Calculated properties

bare Ir(111) surface, ordered monolayer of the phosphonic acid C7H9O3P (R-PO(OH)2 → RPO3H* + ½ H2, R = benzyl), 4.49 molecules/nm², 2 per cell
functional: rev-vdW-DF2
mean molecule–substrate bond count: 2 per molecule
mean d(O_mol–Ir_surf): 2.16 Å

unmodified TiC (100) surface, ordered monolayer of the carboxylic acid C7H6O2 (R-COOH → RCOO* + ½ H2, R = phenyl), 3.06 molecules/nm², 2 per cell
functional: rev-vdW-DF2
mean molecule–substrate bond count: 2 per molecule
mean d(O_mol–Ti_surf): 2.05 Å

clean wurtzite ZnO(10-10), ordered monolayer of the sulfonic acid C6H6O3S (R-SO3H → RSO3* + H*, R = phenyl, H* on a surface anion), 2.98 molecules/nm², 1 per cell
functional: rev-vdW-DF2
mean molecule–substrate bond count: 2 per molecule
mean d(O_mol–Zn_surf): 2.00 Å

bare Pt(111) surface, ordered monolayer of the sulfonic acid C6H6O3S (R-SO3H → RSO3* + ½ H2, R = phenyl), 3.75 molecules/nm², 1 per cell
functional: rev-vdW-DF2
remark: includes a rearrangement of the surface
mean molecule–substrate bond count: 3 per molecule
mean d(O_mol–Pt_surf): 2.30 Å

bare Al(111), ordered monolayer of the thiol C7H8S (R-SH → RS* + ½ H2, R = benzyl), 4.84 molecules per nm², 2 per cell
functional: rev-vdW-DF2
mean molecule–substrate bond count: 2 per molecule
mean d(S_mol–Al_surf): 2.46 Å

bare Ni(111), ordered monolayer of the carboxylic acid C7HF5O2 (R-COOH → RCOO* + ½ H2, R = pentafluorophenyl), 3.85 molecules per nm², 2 per cell
functional: rev-vdW-DF2
mean molecule–substrate bond count: 2 per molecule
mean d(O_mol–Ni_surf): 1.93 Å

unmodified TiN (100) surface, ordered monolayer of the phosphonic acid C7H9O3P (R-PO(OH)2 → RPO3H* + ½ H2, R = benzyl), 3.74 molecules/nm², 1 per cell
functional: rev-vdW-DF2
mean molecule–substrate bond count: 2 per molecule
mean d(O_mol–Ti_surf): 2.08 Å

clean hexagonal La2O3(0001) slab, ordered monolayer of C6H6O (R-OH → RO* + H*, R = phenyl, H* on a surface anion), 2.99 molecules/nm², 2 per cell
functional: rev-vdW-DF2
remark: includes a rearrangement of the surface
mean molecule–substrate bond count: 5 per molecule
mean d(O_mol–La_surf): 2.71 Å
mean d(C_mol–La_surf): 3.21 Å

bare Nb(110) surface, ordered monolayer of the phosphonic acid C6H7O3P (R-PO(OH)2 → RPO3H* + ½ H2, R = phenyl), 4.34 molecules/nm², 2 per cell
functional: rev-vdW-DF2
mean molecule–substrate bond count: 3 per molecule
mean d(O_mol–Nb_surf): 2.27 Å

bare Re(0001) surface, ordered monolayer of the carboxylic acid C7H6O2 (R-COOH → RCOO* + ½ H2, R = phenyl), 5.08 molecules/nm², 2 per cell
functional: rev-vdW-DF2
mean molecule–substrate bond count: 2 per molecule
mean d(O_mol–Re_surf): 2.13 Å

bare Cu(111) surface, ordered monolayer of the carboxylic acid C8H8O2 (R-COOH → RCOO* + ½ H2, R = benzyl), 5.21 molecules/nm², 2 per cell
functional: rev-vdW-DF2
mean molecule–substrate bond count: 2 per molecule
mean d(O_mol–Cu_surf): 2.01 Å

(0001) surface of β-Si3N4 with OH and NH coverages of 6.0 and 6.0 nm⁻², ordered monolayer of the silanetriol C7H10O3Si (O-H* + R-Si(OH)3 → O-Si(OH)2R* + H2O, R = benzyl), 4 molecules/nm², 2 per cell
functional: rev-vdW-DF2
remark: the silanes aren't cross-linked
mean molecule–substrate bond count: 1 per molecule
mean d(Si_mol–O_surf): 1.65 Å